r2SCAN run on rhombohedral Au2Ti2Ta2N3 (space group R-3m) finished: volume = 12.6 Å³ per atom
r2SCAN run on hexagonal Mn3Fe3Ge2 (space group P-6m2) finished: largest atomic moment = 3.55 μB, magnetisation = 1.19 T, size of the spin polarisation at Fermi level = 27 %, lead of parallel spins over the best other order = -11 meV per magnetic atom
r2SCAN+rVV10 run on tetragonal BaB2S (space group P4/nmm) finished: shear modulus = 45 GPa, Young's modulus = 110 GPa
r2SCAN run on tetragonal Lu2GaSi2 (space group P4/mbm), interstitial H atom finished: binding energy of one added H atom = -0.46 eV, volume that one added H atom takes up = 2.6 Å³, change of the cell's net moment with one H atom added = 0.00 μB
r2SCAN run on spinel cadmium thioaluminate (311), alternative termination finished: surface energy = 0.76 J/m²
r2SCAN+rVV10 run on hexagonal Zn3Al (space group P63/mmc) finished: energy of formation = 0.07 eV per atom
BEEF-vdW, on RPBE's structures run on TaNiGe (space group Pnma), (210) surface, slab: large finished: adsorption energy of H by BEEF-vdW = -0.59 eV, adsorption energy of N by BEEF-vdW = -0.86 eV, adsorption energy of H less that of N by BEEF-vdW = 0.27 eV
r2SCAN run on monoclinic EuZn7Ni8(CN)32 (space group C2) finished: energy of formation = 0.14 eV per atom
r2SCAN run on Na9Al7O14 (space group P-3m1) finished: net moment = 0.00 μB per atom
r2SCAN run on rhombohedral Sc3InO6 (01-12) (space group R3) finished: surface energy = 1.35 J/m²
r2SCAN run on MnFe3NiAl3 (space group R-3m) finished: energy of formation = -0.23 eV per atom
r2SCAN run on cubic ZnRh2Se4 (space group Fd-3m) finished: density = 6.83 g/cm³, energy above competing phases = 5 meV/atom, cohesive energy = 3.81 eV/atom